First-principles data

formula, case, functional, remark, classical turning point at 1 eV [Å], classical turning point at 3 eV [Å], classical turning point at 10 eV [Å], classical turning point at 30 eV [Å], classical turning point at 100 eV [Å], classical turning point at 300 eV [Å]
pair of neutral I and Ba atoms in vacuum, "lowest electronic state found, head-on collision, by centre-of-mass energy", scalar-relativistic Hartree-Fock, not checked against measurements, 2.389, 2.280, 2.052, 1.754, 1.369, 1.046